First-principles data

Task: estimate the PBEsol on HSE06 geometries result for the (Be$_{\mathrm{B}}$–V$_{\mathrm{N}}$) defect complex in c-BN (charge -1, spin 1/2, about Cs symmetry, nucleus: N with 4 B at 1.54 to 1.56 Å, 1.54 Å from the atom with the most spin, mean of 2 alike).
Answer: isotropic hyperfine parameter A$_{iso}$ of ¹⁴N 2.42 MHz, dipolar hyperfine coupling T of ¹⁴N (A∥ = A$_{iso}$ + 2T) 1.28 MHz, ¹⁴N quadrupole coupling constant e²qQ/h 0.16 MHz and integrated spin magnetization in the atom's Voronoi volume 0.023 electrons